hexagonal perovskite Ba₅Ta₄O₁₅ was studied in RPBE, where its lattice parameter a equals 5.895 Å and its c equals 12.110 Å. In experiments on it, a = 5.79, c = 11.75 Å (Ba5Ta4O15 type).